Simulation summary

GaAs (pressure: 4 GPa) was studied in PBEsol, where its Hill shear modulus equals 44.72 GPa, its polycrystalline Young's modulus (Hill) equals 114.7 GPa, its elastic stiffness constant C11 equals 128.2 GPa, its elastic stiffness constant C12 equals 67.98 GPa and its elastic stiffness constant C44 equals 58.30 GPa. As measured, GaAs (F-43m) at ambient pressure has a shear modulus of 46.6 GPa, a C11 of 118.8 GPa (single crystal, 293 K, ultrasonic) and a C12 of 53.2 GPa. As measured, GaAs (zincblende, F-43m) at ambient pressure has a Young's modulus of 120 GPa and a C44 of 59.9 GPa (single crystal, 77 K).
InP was studied in PBE, where its Hill shear modulus equals 31.43 GPa, its polycrystalline Young's modulus (Hill) equals 80.22 GPa, its elastic stiffness constant C11 equals 87.16 GPa, its elastic stiffness constant C12 equals 46.01 GPa, its elastic stiffness constant C44 equals 41.75 GPa and its Poisson's ratio (Voigt–Reuss–Hill average) equals 0.276. As measured, it has a shear modulus of 34 GPa, a Young's modulus of 86 GPa, a C11 of 102.2 GPa (zinc blende, 300 K), a C12 of 57.6 GPa (single crystal, 298 K), a C44 of 46 GPa (cubic ZnS structure) and a Poisson's ratio of 0.369 (zincblende, 300 K, stress and strain within {111} plane; derived from measured elastic constants, ultrasonic wave velocity).